Calculated properties

Q: What does RPBE on r2SCAN+rVV10 geometries give for one Li atom on free-standing pristine monolayer h-BN, at 4% biaxial tension (remark: not checked against measurements)?
A: The activation energy for penetration of the sheet from the site where it lands is 5.34 eV.

Q: What does HSE06+rVV10 on r2SCAN+rVV10 geometries give for lone nickel atom on a free-standing one-layer 1T-SnS$_2$ membrane with two S vacancies, one in each face and as near each other as possible (remark: not checked against measurements)?
A: The activation energy for penetration of the sheet from the site where it lands is 1.63 eV.

Q: What does HSE06+rVV10 on r2SCAN+rVV10 geometries give for single K atom on free-standing monolayer 1H-MoS$_2$ with a single Mo vacancy (remark: not checked against measurements)?
A: The activation energy for penetration of the sheet from the site where it lands is 2.41 eV.

Q: What does rev-vdW-DF2 on r2SCAN+rVV10 geometries give for one Pb atom on freestanding single-layer h-BN with an isolated B monovacancy (remark: not checked against measurements; leaving the opening costs more)?
A: The activation energy for penetration of the sheet from the site where it lands is 4.57 eV.

Task: estimate the RPBE-D3(0) on r2SCAN+rVV10 geometries result for one Br atom on free-standing graphene with a single C vacancy (remark: r2SCAN+rVV10 missed the one such barrier measured; the atom probably desorbs more easily than it passes; partly strain, at r2SCAN+rVV10's lattice constant).
Answer: barrier to cross the sheet from the site where it first adsorbs 6.01 eV

Q: What does HSE06+rVV10 on r2SCAN+rVV10 geometries give for Ca single atom on divacancy-defective freestanding h-BN monolayer (remark: not checked against measurements; leaving the opening costs more)?
A: The activation energy for penetration of the sheet from the site where it lands is 2.23 eV.

Q: What does RPBE on r2SCAN+rVV10 geometries give for one Sc atom on suspended graphene containing a single C vacancy (remark: not checked against measurements; leaving the opening costs more)?
A: The activation energy for penetration of the sheet from the site where it lands is 4.25 eV.

Task: estimate the rev-vdW-DF2 on r2SCAN+rVV10 geometries result for lone indium atom on a free-standing one-layer 1T-SnS$_2$ membrane with two S vacancies, one in each face and as near each other as possible (remark: not checked against measurements).
Answer: activation energy for penetration of the sheet from the site where it lands 1.87 eV and ΔE‡ for passage through the sheet from the most stable site 1.82 eV